Simulation summary

Compound & Case & Method & Remark & Smallest bonded Ta–N distance [Å] & Longest Ta–N bond [Å] & Ta(surface)-C(adsorbate) bond distance [Å] \\
\hline
distorted, bare (100) slab of cubic TaN & surface Ta atom (bonded to 5 N, and to C of the adsorbate; 2.6 Å below the adsorbate-free surface's top heavy atom) beside reacted CF (split into C (on N and Ta) and F (on Ta)), surface coverage 0.65 nm⁻² & r2SCAN+rVV10 & the thin slab distorts; the surface is metastable, as it has a lower form; other products may be lower & 2.18 & 2.34 & 2.75 \\